crystal  symmetry  functional  ε(0)
MgZnBe2Se4  I-4  LDA  8.5